Si3N4 in the amorphous state, one He atom, at one cell's bottleneck, in a ring of 4 Si and 4 N atoms, centred 1.75 Å from the nearest atom of the undisturbed glass, closest contact He to N 1.98 Å by r2SCAN on r2SCAN+rVV10 geometries (remark: not checked against measurements; a learned potential made the glass) -> ETS − E_gas for permeation (TS: highest point of the easiest path through the glass, gas: free-gas reference state) 2.24 eV, diffusion energy barrier ΔE_diff (top of the easiest pathway through the glass, with the lowest-energy site as zero) 2.10 eV
adsorbate-free Cu(111) surface, ordered monolayer of the phosphonic acid C12H27O3P (R-PO(OH)2 → RPO3H* + ½ H2, R = dodecyl), 3.64 molecules per nm², 1 per cell by BEEF-vdW on rev-vdW-DF2 geometries (remark: not checked against measurements) -> reaction energy per molecule relative to the uncoated surface and gas-phase molecules (negative = favorable) -1.49 eV, work function of the unfunctionalized surface 4.99 eV
O-vacancy defect near the interface between Si4O5N2 and Si(001), 0.3 Å into the amorphous Si4O5N2 from interface 1, total charge 0, reaction: Si-Si + H2O → Si-OH + H-Si by RPBE (remark: one path at one site in one model; an end point may not be fully relaxed; more than one step, with one saddle converged; the path dips below its start; not checked against measurements) -> ETS − EIS 0.53 eV
monoclinic HfO2, Sn(Hf)-H(i) associate, charge 0, spin 1/2, about C1 symmetry, nucleus: Sn with 6 O at 2.05 to 2.34 Å, part of the defect and with the most spin by HSE (remark: this charge is never the stable one; the isotropic part lacks core polarization) -> Fermi contact term of the ¹¹⁹Sn hyperfine interaction -26026 MHz, axial component b of the tin-119 hyperfine tensor (A∥ = A_iso + 2b) -70.8 MHz